amorphous InGaZnO4 of low density (4.75 g/cm³), O atom (neighbours Ga at 1.82 Å (which has 4 O), Zn at 1.92 Å (4 O), In at 2.14 Å (6 O); 3.97 Å from the defect) at interstitial H (charge -1; as H on metal; nearest metals Zn at 1.7 Å, In at 1.8 Å, Zn at 2.9 Å, In at 3.2 Å and Ga at 3.3 Å); HSE06 on r2SCAN geometries (remark: such values missed their lab check; a learned potential made the glass; usually not the lowest form at this charge); ¹⁷O quadrupolar coupling constant C_Q: 5.40 MHz; EFG asymmetry parameter η: 0.24